Calculated properties

## α-cristobalite SiO$_2$(101) with a surface NH$_2$ density of 4.9 nm⁻², reaction Mo(CO)6 → MoC6O6(NH2)* (in which the surface's Si-N bond parts, with what it took from the surface in brackets), 10 Pa gas pressure, 1.63 nm² cell
transition-state theory on r2SCAN+rVV10 results
remark: this method missed its lab check on sticking probabilities; the slab has a lower form; the surface is metastable, as it has a lower form; with estimated vibrations
log10 of the frequency factor for reaction of the adsorbed molecule in s⁻¹ at 250 °C: 12.7
log10(k/s⁻¹) from the adsorbed state at 250 °C: -1.9

## amorphous HfO$_2$ surface bearing 6.7 OH groups per nm², reaction O-[C4H12NSi]* + MoCl5 → O-MoCl4* + [C4H12NSi]Cl at a full inhibitor layer of bis(dimethylamino)dimethylsilane (bound by SiMe2(NMe2)2 + H* → SiC4H12N* + C2H7N; 1.7 per nm²), less one molecule per cell,, in-plane cell area 1.19 nm²
optB88-vdW//r2SCAN+rVV10 results
remark: not checked against measurements; one patch of a glass that a learned potential made
E$_{TS}$ relative to the separated reactants: -0.21 eV
E(adsorbed products) − E(separated reactants): -0.94 eV
reaction energy from the separated reactants to the separated products: -0.63 eV

## pristine (100) surface of TiN, Mo(CO)6 adsorbed on a full inhibitor layer of octylphosphonic acid (bound by OctPO3H2 → PC8H18O3* + ½ H2; 5.0 per nm²), less one molecule per cell,, in-plane cell area 1.78 nm²
r2SCAN+rVV10 results
smallest separation between an O atom of the molecule and an H atom of an inhibitor: 2.61 angstrom
elevation of the precursor's Mo above the highest non-hydrogen atom of the undisturbed layer: 1.9 angstrom
sum of the Bader net atomic charges over the adsorbed molecule: -0.03 e

## W(110) (clean surface), tetrakis(dimethylamido)hafnium adsorbed on a full inhibitor layer of FC6H4NH2 (bound by FC6H4NH2 → C6H5NF* + ½ H2; 2.7 per nm²), in-plane cell area 1.48 nm²
rev-vdW-DF2//r2SCAN+rVV10 results
remark: not checked against measurements
molecular adsorption energy, E(surface + molecule) − E(surface) − E(molecule): -0.85 eV

## Ru(0001) (clean surface), tricarbonyl(trimethylenemethane)ruthenium adsorbed on a full inhibitor layer of FC6H4NH2 (bound by FC6H4NH2 → C6H5NF* + ½ H2; 2.5 per nm²), in-plane cell area 1.57 nm²
transition-state theory on optB88-vdW//r2SCAN+rVV10 results
remark: not checked against measurements; with estimated vibrations
Arrhenius activation energy of molecular desorption at 250 °C: 0.68 eV
base-10 logarithm of the rate constant for desorption of the intact molecule in s⁻¹ at 150 °C: 9.4
base-10 logarithm of the rate constant for desorption of the intact molecule in s⁻¹ at 250 °C: 11.0
base-10 logarithm of the rate constant for desorption of the intact molecule in s⁻¹ at 350 °C: 12.0

## Cu(111) (clean surface), bis(cyclopentadienyl)dimethylhafnium adsorbed on a full inhibitor layer of acetylacetone (enol) (bound by Hacac → C5H7O2* + ½ H2; 2.7 per nm²), in-plane cell area 1.48 nm²
transition-state theory on rev-vdW-DF2//r2SCAN+rVV10 results
remark: not checked against measurements; with estimated vibrations
base-10 logarithm of the rate constant for desorption of the intact molecule in s⁻¹ at 150 °C: 12.0